First-principles data

r2SCAN meta-GGA run on Sr4Mg20Ge15 [P4/m] finished: volume = 23 Å³/atom
r2SCAN meta-GGA run on Pd2FeAl [I4/mmm] finished: density = 8.73 g/cm³, energy above competing phases = 118 meV/atom, cohesive energy = 4.62 eV/atom, states at Fermi level = 0.57 per eV per atom
r2SCAN meta-GGA run on Fe8Ga [R-3], (01-12) surface plane finished: surface energy = 2.4 J/m2
r2SCAN+rVV10 run on Pt4Br5F11 [P1] finished: formation energy = -1.1 eV/atom
derived from HSE06, and from the study of doping limits (r2SCAN+rVV10, against HSE06's band edges) run on Li2MgSnSe4 [P21] finished: span between the two doping limits = 0.69 eV
r2SCAN+rVV10 run on CsK2In2AlSe6 [I4cm] finished: net magnetic moment = 0.0 μB/atom
DFT-LDA run on La5Sc [Cmcm] finished: volume = 30 Å³/atom
r2SCAN meta-GGA run on ScHf6TaGe16 [P1], (1-10) surface plane finished: adsorption energy of whole H2 in r2SCAN = -0.54 eV
DFT (PBEsol) run on Mg2Cu3Be [P63/mmc] finished: bulk modulus = 102 GPa
r2SCAN meta-GGA run on TiHgGa2 [P4/mmm] finished: bulk modulus = 107 GPa
r2SCAN meta-GGA run on Fe5Zn [P4/mmm] finished: density = 7.94 g/cm³, energy above competing phases = 24 meV/atom, cohesive energy = 4.12 eV/atom, states at Fermi level = 0.53 per eV per atom
r2SCAN meta-GGA run on Nb6I13F [Aea2], (120) surface plane finished: surface energy = 0.1 J/m2
HSE06 hybrid DFT run on KMg2InO4 [P2/m] finished: theoretical band gap = 4.2 eV
r2SCAN meta-GGA run on LaBiO3 [C2/m] finished: density = 7.04 g/cm³, cohesive energy = 5.47 eV/atom
r2SCAN+rVV10 run on NaZnGa3GeTe4 [P213] finished: net magnetic moment = 0.0 μB/atom
DD-RSH-CAM with spin-orbit coupling run on delafossite CuGaO2 finished: theoretical excess of the least direct gap over the band gap by DD-RSH-CAM = 1.86 eV
r2SCAN meta-GGA run on TiMo2Sn [P4/nmm] finished: density = 8.00 g/cm³, cohesive energy = 4.85 eV/atom, states at Fermi level = 0.646 per eV per atom
r2SCAN meta-GGA run on Li5CoN3 [C2/m] finished: density = 2.78 g/cm³, energy above competing phases = -4 meV/atom, cohesive energy = 3.41 eV/atom
r2SCAN+rVV10 run on In8Al4SbAs11 [Pm] finished: shear modulus = 32 GPa, Young's modulus = 82 GPa
r2SCAN meta-GGA run on Pd16B3 [C2/c], (010) surface plane (remark: on (010), C next to Pd, O to B and Pd) finished: energy of CO2's fragments side by side in r2SCAN = -0.75 eV
r2SCANh run on Cd7InP16 [P1] finished: theoretical band gap = 0.5 eV
r2SCAN meta-GGA run on Li2MgC3 [P-4n2] finished: density-of-states mass of the electrons = 1.09 mₑ, density-of-states mass of the holes = 3.15 mₑ, electrons' least distance to the next band, among the states near their edge = 1.27 eV, electron mass in the lightest direction = 0.42 mₑ, electron mass in the heaviest direction = 0.48 mₑ, distance from the electrons' edge to the other spin's = 0.00 eV
r2SCAN meta-GGA run on Pd2AuIn [P4/mmm], (111) surface plane finished: work function = 4.7 eV
r2SCAN meta-GGA run on Be27PoS26 [R3m], (10-11) surface (remark: may be polar) finished: surface energy = 0.8 J/m2